| Compound | Symmetry | Case | Functional | Result |
|---|---|---|---|---|
| paolovite (Pd₂Sn) | - | Ti at the Sn position, substituted fraction x = 1/8 | HISS | density of states within about 0.4 eV of the Fermi level 0.298 states/eV per atom |
| La2Pd4Ga3Si | C222 | Cd substituting for Ga (4-fold site), 1 in 9 | GGA-PBEsol | density of states within about 0.4 eV of the Fermi level 0.579 states/eV per atom |
| LaY₅As₃P₃ | Cm | - | r²SCAN | density of states within about 0.4 eV of the Fermi level 0.085 states/eV per atom; energy of mixing from LaY5As6 and LaY5P6 in the C2/m structure 4.637 meV/atom |
| TaPt₄Zn₃ | P4/mmm | Ga at the Zn position (site 2 of 2), 16.7% Ga substitution | HSE06 | density of states within about 0.4 eV of the Fermi level 0.272 states/eV per atom |
| ZrTaNb₄N₆ | P3m1 | Sb at the Nb position (site 4 of 4), substituted fraction x = 1/16 | r²SCAN+SOC | density of states within about 0.4 eV of the Fermi level 0.272 states/eV per atom |
| HfCoNiIn | F4̄3m | - | r²SCAN | density of states within about 0.4 eV of the Fermi level 0.292 states/eV per atom; spin polarisation near the Fermi level 27.97 %; largest spin moment on one atom 1.569 μB |
| Zr₂TiPt₄Si₄ | Immm | - | GGA-PBEsol | density of states within about 0.4 eV of the Fermi level 0.397 states/eV per atom; shear modulus (Hill average) 89.67 GPa; Young's modulus (Hill average) 233.8 GPa; highest zone-centre vibration of the computed cell 470.0 cm⁻¹; energy of mixing from Zr3Pt4Si4 and Ti3Pt4Si4 in the Immm structure 44.97 meV/atom; Poisson's ratio (Hill average) 0.304 |
| Sc₂HfN₂ | R3̄m | - | GGA-PBEsol | density of states within about 0.4 eV of the Fermi level 0.543 states/eV per atom |
| WMo₃N₂ | P4̄m2 | neutral Mo on the W site, cell size N_atoms = 24 | mBEEF | density of states within about 0.4 eV of the Fermi level 0.584 states/eV per atom |
| Fe5Al8 | I-43m | Ag substituting for Fe (13-fold site), 1 in 10 | LDA | density of states within about 0.4 eV of the Fermi level 0.594 states/eV per atom; spin polarisation near the Fermi level -45.10 %; net spin moment of the cell 11.67 μB; largest spin moment on one atom 1.746 μB |
| VSnS₂Se₂ | P3̄m1 | Ga at the vanadium position, substituted fraction x = 1/4 | r²SCAN+rVV10 | density of states within about 0.4 eV of the Fermi level 0.313 states/eV per atom; spin polarisation near the Fermi level 71.82 %; net spin moment of the cell 2.236 μB; largest spin moment on one atom 1.214 μB |
| Sc₃AsS | P2₁/m | - | AM05 | density of states within about 0.4 eV of the Fermi level 0.714 states/eV per atom |